Simulation summary

Q: What does r2SCAN+rVV10 give for pristine InP(110) after adsorption of 8.2 HBr/nm² (1.47 nm^2 surface supercell) (remark: a rebuilt layer, which a real surface needn't reach)?
A: The mean net atomic charge (Bader) of added Br with 1 In neighbors is -0.56 e and the average Br-In distance for added Br with 1 bonded In neighbors is 2.522 Å.

Q: What does r2SCAN+rVV10 give for initially bare α-quartz SiO2(0001), closed by siloxane bridges, after adsorbing 0.7 HBr per nm² (1.44 nm² cell) (remark: a rebuilt layer, which a real surface needn't reach)?
A: The mean net atomic charge (Bader) of added Br with 1 Si neighbors is -0.72 e and the average Br-Si distance for added Br with 1 bonded Si neighbors is 2.172 Å.

Task: estimate the r2SCAN+rVV10 result for AlN(10-10), with one F on each top Al and one H on each top N, after replacing 2.2 N per nm² by 3 F each (0.93 nm² cell) (remark: a rebuilt layer, which a real surface needn't reach).
Answer: mean net atomic charge (Bader) of added F with 2 Al neighbors -0.92 e and average F-Al distance for added F with 2 bonded Al neighbors 1.842 Å

Task: estimate the r2SCAN+rVV10 result for Mo(110), with half a layer of O in threefold hollows (2×1), after adsorbing 21.5 F per nm² (1.12 nm² cell) (remark: a rebuilt layer, which a real surface needn't reach).
Answer: mean net atomic charge (Bader) of added F with 2 Mo neighbors -0.64 e and average F-Mo distance for added F with 2 bonded Mo neighbors 2.038 Å

Q: What does r2SCAN+rVV10 give for bare Pd(111) following hydrogen adsorption, 15.3 × 10¹⁴ cm⁻² H added (0.79 nm^2 surface supercell) (remark: its electronic state is in doubt; r2SCAN+rVV10's magnetism here may be an artefact)?
A: The mean q_Bader of added H (fcc hollow, bonded to 3 Pd) is -0.09 e and the mean length of the bonds from added H in a face-centred cubic (fcc) hollow to its 3 Pd neighbours is 1.792 Å.

Q: What does r2SCAN+rVV10 give for initially bare MgO(100), after adsorbing 11.4 HBr per nm² (1.41 nm² cell) (remark: a rebuilt layer, which a real surface needn't reach)?
A: The mean net atomic charge (Bader) of added Br with 2 Mg neighbors is -0.82 e and the average Br-Mg distance for added Br with 2 bonded Mg neighbors is 2.610 Å.

Task: estimate the r2SCAN+rVV10 result for hydroxylated m-HfO2(-111) [2.3 terminal + 2.3 bridging OH nm⁻², 3.1 OH nm⁻² → F] (1.31 nm^2 surface supercell).
Answer: mean net atomic charge (Bader) of added F with 1 Hf neighbors -0.73 e and average F-Hf distance for added F with 1 bonded Hf neighbors 1.936 Å

Q: What does r2SCAN+rVV10 give for β-Si3N4(0001) with 6.0 F and 6.0 NH per nm², after adsorbing 0.7 HF per nm² (1.50 nm² cell)?
A: The mean net atomic charge (Bader) of added F with 1 H neighbors is -0.76 e and the average F-H distance for added F with 1 bonded H neighbors is 0.937 Å.

Q: What does r2SCAN+rVV10 give for the surface obtained from the bare (111) face of bixbyite-structured In2O3 by exchanging 6.8 O per nm² for 2 F apiece (1.78 nm^2 surface supercell) (remark: a rebuilt layer, which a real surface needn't reach)?
A: The mean net atomic charge (Bader) of added F with 2 In neighbors is -0.76 e and the average F-In distance for added F with 2 bonded In neighbors is 2.153 Å.

Task: estimate the r2SCAN+rVV10 result for hydrogen-modified NiSi(010) (initially bare, 7.1 adsorbed H/nm², Pnma indexing with b as the smallest lattice constant) (1.13 nm^2 surface supercell) (remark: a rebuilt layer, which a real surface needn't reach; the starting surface has a lower form).
Answer: mean net atomic charge (Bader) of added H with 1 Si neighbors -0.67 e and average H-Si distance for added H with 1 bonded Si neighbors 1.495 Å

Q: What does r2SCAN+rVV10 give for chlorine-modified amorphous InGaZnO4 (bare starting surface, 6.0 substitutions/nm², each replacing one O with 2 Cl) (1.16 nm^2 surface supercell) (remark: a rebuilt layer, which a real surface needn't reach; one patch of a glass that a learned potential made)?
A: The mean net atomic charge (Bader) of added Cl with 1 Ga neighbors is -0.56 e and the average Cl-Ga distance for added Cl with 1 bonded Ga neighbors is 2.123 Å.

Task: estimate the r2SCAN+rVV10 result for bare Cu(111) following oxygen adsorption, 13.7 × 10¹⁴ cm⁻² O added (0.66 nm^2 surface supercell) (remark: a rebuilt layer, which a real surface needn't reach).
Answer: mean net Bader charge on added O coordinated to 4 Cu and lying more than 0.6 Å below at least one of them -1.12 e and average d(O–Cu) (added O bound to 4 Cu, one or more of which sit over 0.6 Å above it) 1.911 Å

Q: What does r2SCAN+rVV10 give for bare Ir(111) following nitrogen adsorption, 1.3 × 10¹⁴ cm⁻² N added (0.76 nm^2 surface supercell)?
A: The mean Bader charge (added N bonded to 3 Ir, in an hcp hollow) is -0.79 e and the mean N-Ir bond length (added N bonded to 3 Ir, in an hcp hollow) is 1.943 Å.

Task: estimate the r2SCAN+rVV10 result for the surface formed by adsorbing HF on bare rutile TiO2(110) at an areal density of 3.5 nm⁻² (1.15 nm^2 surface supercell) (remark: a rebuilt layer, which a real surface needn't reach; sensitive to the slab's thickness).
Answer: mean net atomic charge (Bader) of added F with 2 Ti neighbors -0.72 e and average F-Ti distance for added F with 2 bonded Ti neighbors 1.989 Å

Task: estimate the r2SCAN+rVV10 result for initially bare α-MoO3(010), after replacing 3.1 O per nm² by 2 F each (1.29 nm² cell) (remark: a rebuilt layer, which a real surface needn't reach; the slab may be too thin).
Answer: mean net atomic charge (Bader) of added F with 1 Mo neighbors -0.57 e and average F-Mo distance for added F with 1 bonded Mo neighbors 1.843 Å

Task: estimate the r2SCAN+rVV10 result for initially clean monoclinic ZrO2(-111) with 5.3 O per nm² each replaced by 2 Cl (1.33 nm^2 surface supercell) (remark: a rebuilt layer, which a real surface needn't reach).
Answer: mean net atomic charge (Bader) of added Cl with 2 Zr neighbors -0.64 e and average Cl-Zr distance for added Cl with 2 bonded Zr neighbors 2.585 Å

Q: What does r2SCAN+rVV10 give for hydroxylated rutile SnO2(110), with 4.7 terminal OH and 4.7 bridging OH per nm², after replacing 0.8 OH per nm² by Cl (1.29 nm² cell) (remark: sensitive to the slab's thickness)?
A: The mean net atomic charge (Bader) of added Cl with 1 Sn neighbors is -0.62 e and the average Cl-Sn distance for added Cl with 1 bonded Sn neighbors is 2.429 Å.

Task: estimate the r2SCAN+rVV10 result for bare Al(111) following fluorine adsorption, 1.2 × 10¹⁴ cm⁻² F added (0.83 nm^2 surface supercell).
Answer: mean net atomic charge (Bader) of added F with 1 Al neighbors -0.91 e and average F-Al distance for added F with 1 bonded Al neighbors 1.683 Å

Q: What does r2SCAN+rVV10 give for initially bare CoSi2(111), ending in a Si-Co-Si trilayer, after adsorbing 24.6 H per nm² (1.10 nm^2 surface supercell) (remark: a rebuilt layer, which a real surface needn't reach)?
A: The mean Bader charge (added H bonded to 1 Co and 1 Si) is -0.44 e, the mean H-Si bond length (added H bonded to 1 Co and 1 Si) is 1.690 Å and the mean H-Co bond length (added H bonded to 1 Co and 1 Si) is 1.536 Å.

Task: estimate the r2SCAN+rVV10 result for restructured a-Ta2O5 with OH groups after adsorption of 1.6 HF molecules per nm² (1.27 nm^2 surface supercell) (remark: one patch of a glass that a learned potential made).
Answer: mean net atomic charge (Bader) of added F with 1 Ta neighbors -0.70 e and average F-Ta distance for added F with 1 bonded Ta neighbors 1.912 Å

Task: estimate the r2SCAN+rVV10 result for a reconstruction of the clean β-phase Ga2O3 (010) face, after HBr adsorption (2.9 molecules nm⁻²) (1.37 nm^2 surface supercell).
Answer: mean net atomic charge (Bader) of added H with 1 O neighbors 0.62 e and average H-O distance for added H with 1 bonded O neighbors 0.964 Å

Q: What does r2SCAN+rVV10 give for silicon (100)-(2×1) whose dimers each hold one OH and one hydrogen, all OH on the same side of the row, after 0.8 OH per nm² are replaced by chlorine (1.18 nm^2 surface supercell)?
A: The mean net atomic charge (Bader) of added Cl with 1 Si neighbors is -0.78 e and the average Cl-Si distance for added Cl with 1 bonded Si neighbors is 2.094 Å.

Task: estimate the r2SCAN+rVV10 result for bare Ag(111) following iodine adsorption, 3.5 × 10¹⁴ cm⁻² I added (0.86 nm^2 surface supercell).
Answer: mean q_Bader of added I (fcc hollow, bonded to 3 Ag) -0.31 e and mean length of the bonds from added I in a face-centred cubic (fcc) hollow to its 3 Ag neighbours 2.886 Å

Q: What does r2SCAN+rVV10 give for bare Ru(0001) following chlorine adsorption, 5.3 × 10¹⁴ cm⁻² Cl added (0.76 nm^2 surface supercell)?
A: The mean q_Bader of added Cl (fcc hollow, bonded to 3 Ru) is -0.49 e and the mean length of the bonds from added Cl in a face-centred cubic (fcc) hollow to its 3 Ru neighbours is 2.484 Å.

Task: estimate the r2SCAN+rVV10 result for monolayer MoS2, after replacing 11.5 S per nm² by 2 O each (1.40 nm² cell) (remark: a rebuilt layer, which a real surface needn't reach).
Answer: mean net Bader charge on added O coordinated to 2 Mo and lying more than 0.6 Å below at least one of them -1.08 e and average d(O–Mo) (added O bound to 2 Mo, one or more of which sit over 0.6 Å above it) 1.949 Å

Task: estimate the r2SCAN+rVV10 result for initially bare NiAl(110), after adsorbing 13.0 S per nm² (0.92 nm² cell) (remark: a rebuilt layer, which a real surface needn't reach).
Answer: mean Bader charge (added S bonded to 2 Al and 3 Ni, with at least one of those over 0.6 Å above it) -1.20 e, mean S-Ni bond length (added S bonded to 2 Al and 3 Ni, with at least one of those over 0.6 Å above it) 2.252 Å and mean S-Al bond length (added S bonded to 2 Al and 3 Ni, with at least one of those over 0.6 Å above it) 2.417 Å

Task: estimate the r2SCAN+rVV10 result for Si0.5Ge0.5(100)-(2×1) with one H on each dimer atom, after exchanging 0.8 H per nm² for Cl (1.23 nm^2 surface supercell) (remark: one random arrangement of the alloy).
Answer: mean net atomic charge (Bader) of added Cl with 1 Si neighbors -0.79 e and average Cl-Si distance for added Cl with 1 bonded Si neighbors 2.079 Å

Q: What does r2SCAN+rVV10 give for 4H-SiC(0001), with one H on each top Si atom, after adsorbing 1.0 HF per nm² (0.98 nm² cell) (remark: a rebuilt layer, which a real surface needn't reach; on the hexagonally stacked one of this polytype's two terraces)?
A: The mean net atomic charge (Bader) of added H with 1 Si neighbors is -0.73 e and the average H-Si distance for added H with 1 bonded Si neighbors is 1.446 Å.

Q: What does r2SCAN+rVV10 give for bare Ni(110) following hydrogen adsorption, 8.8 × 10¹⁴ cm⁻² H added (0.68 nm^2 surface supercell) (remark: its electronic state is in doubt)?
A: The mean net atomic charge (Bader) of added H with 3 Ni neighbors is -0.30 e and the average H-Ni distance for added H with 3 bonded Ni neighbors is 1.693 Å.

Q: What does r2SCAN+rVV10 give for hydroxylated wurtzite ZnO(0001) (5.6 bridging OH/nm²) following adsorption of 1.8 HCl/nm² (1.08 nm^2 surface supercell) (remark: a rebuilt layer, which a real surface needn't reach; the polar slab has an unscreened field)?
A: The mean net atomic charge (Bader) of added H with 1 O neighbors is 0.63 e and the average H-O distance for added H with 1 bonded O neighbors is 0.993 Å.

Task: estimate the r2SCAN+rVV10 result for bare W(110) following fluorine adsorption, 7.1 × 10¹⁴ cm⁻² F added (0.85 nm^2 surface supercell).
Answer: mean net atomic charge (Bader) of added F with 2 W neighbors -0.73 e and average F-W distance for added F with 2 bonded W neighbors 2.114 Å

Q: What does r2SCAN+rVV10 give for initially bare TiN(100), after replacing 2.8 N per nm² by 2 O each (0.71 nm² cell) (remark: a rebuilt layer, which a real surface needn't reach)?
A: The mean net atomic charge (Bader) of added O with 1 Ti neighbors is -0.89 e and the average O-Ti distance for added O with 1 bonded Ti neighbors is 1.618 Å.